transition-state theory on rev-vdW-DF2//r2SCAN+rVV10 gives the reaction MoCl5 → MoCl4* + Cl* at a full inhibitor layer of 1,2,4-triazole (bound by triazole → C2H3N3*; 2.6 per nm²) on bare Mo(110) (1.54 nm² cell, gas at 10 Pa) (remark: not checked against measurements; an upper limit; with estimated vibrations) a base-10 logarithm of the per-site net rate in s⁻¹ at 250 °C, assuming no competing reactions of 4.1, a base-10 logarithm of the per-site net rate in s⁻¹ at 400 °C, assuming no competing reactions of 4.1 and a base-10 logarithm of the per-site net rate in s⁻¹ at 550 °C, assuming no competing reactions of 4.0.
LAK on r2SCAN geometries gives a Zn atom (bonded to 5 O at 1.94 to 2.25 Å) in amorphous mixed oxide of indium, gallium and zinc in the atomic proportions 2:1:3 (melt-quench model no. 2, without defects) (remark: such values missed their lab check; a learned potential made the glass) a ⁶⁷Zn quadrupole coupling constant (C_Q) of -25.9 MHz.
r2SCAN-D4//ωB97X-D3(BJ) predicts that the gas-phase ion-pair formation e⁻ + SiH2Et → SiHEt⁺ + H⁻ + e⁻ (remark: not checked against measurements) has a thermochemical threshold Eth(0 K) of 10.20 eV.
CCSD(T)//ωB97X-D3(BJ) gives the polar dissociation of an isolated GeH(NH2)3 molecule to Ge(NH2)3⁺ and H⁻ by electron impact (remark: not checked against measurements) a thermochemical threshold Eth(0 K) of 8.80 eV.
r2SCAN+rVV10 predicts that Ce-substituted Pca2₁ HfO2, 6.25% of cation sites (ε = -3% (biaxial), (001) film, Hf30Ce2O64 SQS supercell, uniform P reversal along the tetragonal-mediated path) has a V‡ per cation site of 32.23 Å^3 and a calculated E_gap (at the transition state) of 2.70 eV.
ωB97M-V//ωB97X-D3(BJ) predicts that the gas-phase dissociative ionization e⁻ + SiMe2(OSiMe3)2 → SiMe2(OSiMe3)⁺ + OSiMe3 + 2 e⁻ (parent molecule: octamethyltrisiloxane) (remark: not checked against measurements) has a thermochemical threshold Eth(0 K) of 11.74 eV.
scalar-relativistic r2SCAN gives a pair of neutral Tc and Te atoms in vacuum (lowest-energy electronic solution found, vs. two non-interacting atoms) (remark: not checked against measurements; r2SCAN's free Tc atom has a configuration that isn't the lowest in CCSD(T)) an interatomic potential energy U(r) at r = 1.1 Å of 170.3 eV, an interatomic potential energy U(r) at r = 1.2 Å of 112.7 eV, an interatomic potential energy U(r) at r = 1.3 Å of 74.54 eV, an interatomic potential energy U(r) at r = 1.4 Å of 48.75 eV, an interatomic potential energy U(r) at r = 1.5 Å of 31.37 eV and an interatomic potential energy U(r) at r = 1.6 Å of 19.29 eV.
PBEsol ΔSCF on r2SCAN+rVV10 geometries predicts that an N atom (in C6H16HfN2; bonded to 2 C and Hf; one of 2 alike) of the adsorbed product of the step O-Hf(NEtMe)3* + H → O-Hf(NEtMe)2* + HNEtMe (earlier: Hf(NEtMe)4 binds at O-H and loses NEtMe as HNEtMe) on α-cristobalite SiO2(101) with 4.9 single silanols per nm² (coverage 0.61 per nm²) (remark: not checked against measurements; the product may have lower forms) has a nitrogen 1s core-level shift (CLS) from the N site with 2 C and one Hf as nearest neighbours in an isolated Hf(NEtMe)4 molecule of 0.15 eV.
r2SCAN + defect scattering theory gives a substitutional gallium impurity at the silicon site (Ga_Si) in CoSi (P2_13, #198) (remark: not checked against measurements; only the initial slope, as a whole at.% may add far less) a residual resistivity per atomic percent in the dilute limit of 67.4 μΩ cm per at.%.
rev-vdW-DF2 predicts that decomposition of adsorbed CCHCHCHCCHCHC to adsorbed CCHCHCHC and adsorbed CHCHC on the Rh(111) surface has a C–C separation in the transition state of the bond undergoing scission of 2.01 Å, a ν_imag of the transition state (magnitude, slab frozen) of 490 1/cm, a net charge on the adsorbate at the saddle point (Bader partitioning) of -0.94 e and a ΔE_ZPE‡ for the forward reaction of -0.08 eV.
DD-r2SCAN gives the hydrogen–nitrogen complex (H_i–N_i) in 4H-SiC (spin-polarized, total moment 1 μB at charge state +1 and 0 μB at charge state 0) (remark: such barriers missed their lab check, and real ones can be far lower) an activation barrier for capture of an electron at charge +1, Marcus model of 2.48 eV, a classical barrier for hole capture at charge state 0 (configuration-coordinate diagram) of 0.04 eV and a nonradiative hole capture barrier in the Marcus approximation, charge state 0 before capture of 0.03 eV.
r²SCAN gives an O atom (bonded to 4 Zn; 3.21 Å from the defect) at an O vacancy (charge +2; the missing O was bonded to 4 Zn; nearest metals Zn at 2.4 Å, Zn at 2.5 Å, Zn at 2.5 Å, Zn at 2.7 Å and Zn at 3.6 Å) in amorphous Ga-Zn-O with Ga:Zn = 1:5 (remark: not checked against measurements; a learned potential made the glass; without the cell's charged background, about 0.2 eV higher per unit of positive charge; with the core hole its sign may differ) an initial-state chemical shift of the O 1s binding energy from its mean in the defect-free film of 0.40 eV and a defect-induced initial-state shift in the O 1s binding energy of the same atom of 0.43 eV.
r2SCAN+rVV10 on rescaled rev-vdW-DF2 geometries gives Al in place of one Si atom in the top plane of the Si-terminated ZrSi2(021) surface (axes c < a < b) (remark: the same calculation in rev-vdW-DF2 missed its lab check on pure metals) an E_f(Al_Si) with respect to solid Al and Si of 0.58 eV and an E_segr from a like site at 5.6 Å depth to this site (negative if exothermic) of 0.03 eV.
B2GP-PLYP-D3(BJ)//ωB97X-D3(BJ) gives the gas-phase ion-pair formation e⁻ + WO2(NMe2)2 → WO2(NMe2)⁻ + NMe2⁺ + e⁻ (remark: not checked against measurements; a ground state's spin is unsure; the ion is taken intact, though it has a lower isomer) a thermochemical threshold Eth(0 K) of 11.12 eV.
optB88-vdW//rev-vdW-DF2 predicts that the reaction CH2C(O)CHC(C)O* → CH2C(O)CHCC* + O* on Ru(10-11) (remark: the same calculation in rev-vdW-DF2 missed its lab check) has a forward activation barrier from the adsorbed reactant of 0.93 eV.
TASK gives V_O with added H near the a-HfO2/a-InGaZn4O7 interface (1.8 Å into the a-HfO2 from interface 1) (remark: one site in one model; shallow levels aren't counted; the passivant doesn't stay bonded at the defect) a charge state stable throughout the band gap of amorphous InGaZn4O7 of 3 e.